First-principles data

Task: estimate the DFT (r2SCAN) result for gallium osmium oxide (GaOsO4) in P-421m, tetragonal.
Answer: density 8.60 g/cm³ and cohesive energy 5.22 eV/atom

Q: What does r²SCAN+rVV10 give for CaIBr in Pnma, orthorhombic?
A: The density is 3.80 g/cm³, the energy above competing phases is 4 meV/atom and the cohesive energy is 3.78 eV/atom.

Task: estimate the r²SCAN+U result for cobalt tin fluoride (CoSnF6) in R-3, rhombohedral.
Answer: density 4.51 g/cm³ and energy above competing phases -73 meV/atom

Task: estimate the DFT (PBE) result for CeIr2 in Fd-3m.
Answer: density 15.73 g/cm³, energy above competing phases -103 meV/atom, cohesive energy 7.12 eV/atom and states at Fermi level 1.82 per eV per atom

Q: What does r²SCAN+rVV10 give for rubidium scandium iodide (RbScI3) in P63/mmc, hexagonal?
A: The density is 4.43 g/cm³, the energy above competing phases is 10 meV/atom, the cohesive energy is 3.35 eV/atom and the states at Fermi level is 0.41 per eV per atom.

Task: estimate the r²SCAN+U result for Sr2CrF6 in I4/mmm.
Answer: density 4.28 g/cm³

Task: estimate the DFT (PBE) result for barium samarium bismuth oxide (Ba2SmBiO6) in P21/c, monoclinic.
Answer: density 7.22 g/cm³ and energy above competing phases -69 meV/atom

Q: What does r²SCAN+rVV10 give for LaScOSe2 in Pnma, orthorhombic?
A: The density is 5.69 g/cm³, the energy above competing phases is 45 meV/atom and the cohesive energy is 6.12 eV/atom.